With r2SCAN+rVV10, we obtain for a freestanding rutile-type GeO2 (P42/mnm) nanosheet with (100) faces and a thickness of 6 cation layers (2×2 cell, with 3 HF taken up on each face per 51 Å² cell) (remark: not checked against measurements; sensitive to the arrangement of H) a mean bond distance of OH bridging 2 cations on the side with the higher vacuum level of 1.90 angstrom and an average Bader charge of OH bonded to 2 cations on the surface with the higher vacuum level of -0.59 e.